Calculated properties

transition-state theory on HSE06-D3(BJ)//r2SCAN+rVV10 predicts that bis(ethylcyclopentadienyl)ruthenium adsorbed on a full inhibitor layer of (dimethylamino)trimethylsilane (bound by SiMe3(NMe2) + H* → SiC3H9* + C2H7N; 2.5 per nm²) on amorphous HfO2 with 6.7 OH per nm² (1.19 nm² cell) (remark: not checked against measurements; one patch of a glass that a learned potential made; with estimated vibrations) has an Arrhenius desorption activation energy of the intact molecule at 250 °C of 0.90 eV, a log10 k_des (k_des in s⁻¹) for desorption of the intact molecule at 150 °C of 7.5, a log10 k_des (k_des in s⁻¹) for desorption of the intact molecule at 250 °C of 9.6 and a log10 k_des (k_des in s⁻¹) for desorption of the intact molecule at 350 °C of 11.0.
RPBE on r2SCAN geometries gives vacancy-assisted silver migration in orthorhombic TiSi2 (titanium disilicide) (Fddd) (on Si's site, paired with a vacancy of Si, axes a < b < c) (remark: not checked against measurements) a solute–vacancy binding energy (positive = attractive) of 0.60 eV.